Simulation summary

Q: What does r2SCAN meta-GGA give for ZrTa2VSi2 (Cm)?
A: The ⟨d⟩ from the V site to its 15 NNs is 3.016 Å.